C17H22B10 [P-1, #2], at 1 GPa | PET-OMAD-S+D3(BJ) (machine-learned potential) (remark: without LO-TO splitting) | highest zone-center phonon frequency 3133 cm⁻¹